Computed values

DFT-r2SCAN run on TiCaO3 (Cmcm, no. 63), (110) face, terminated by 2 O, with O and Ca beneath, from the bulk band edges finished: electron affinity = 3.9 eV
r2SCAN+U run on WMoF6 (R-3), (01-12) surface, ending in 2 F over WMo, from the bulk band edges finished: electron affinity = 2.4 eV
DFT-HSE06 run on SnSrSiS4 (P21/m, no. 11), (001) face, Sn-terminated, with S beneath, from the bulk band edges finished: electron affinity = 2.8 eV
DFT-HSE06 run on chalcopyrite-type SnZnSb2, (001) face, terminated by half a plane of Sb, with ZnSn beneath, from the bulk band edges finished: electron affinity = 4.2 eV
r2SCAN+rVV10 run on chalcopyrite GaAgSe2, (101) face, Se-terminated, with Ga beneath, from the bulk band edges finished: electron affinity = 4.9 eV
DFT-HSE06 run on ordered Sr0.5Ca0.5MoO4 (I-4m2, no. 119), (101) face, O-terminated, with MoO and 2 O beneath, from the bulk band edges finished: electron affinity = 4.8 eV
r2SCAN+rVV10 run on vacancy-ordered double perovskite PdRb2Cl6, (111) face, RbCl3-terminated, with Pd beneath, from the bulk band edges finished: electron affinity = 5.7 eV
DFT-HSE06 run on RhSr2F8 (C2/m, no. 12), (010) face, terminated by 2 F, with Sr2RhF4 beneath, from the bulk band edges finished: electron affinity = 6.4 eV
DFT-r2SCAN run on BaGe2F6 (C2/c), (110) surface, ending in F over Ba, from the bulk band edges finished: electron affinity = 1.1 eV
DFT-r2SCAN run on Bi2TeO6 (Cmce, no. 64), (001) face, terminated by half a plane of O, with O beneath, from the bulk band edges finished: electron affinity = 5.2 eV
DFT-r2SCAN run on wadsleyite (Mg2SiO4) (Imma, no. 74), (001) face, terminated by half a plane of Mg2O8, with Mg beneath, from the bulk band edges finished: electron affinity = 1.6 eV
DFT-HSE06 run on jeppeite (Ti6K2O13), (20-1) face, terminated by K (out of KO), with O, O (out of KO) and Ti beneath, from the bulk band edges finished: electron affinity = 1.4 eV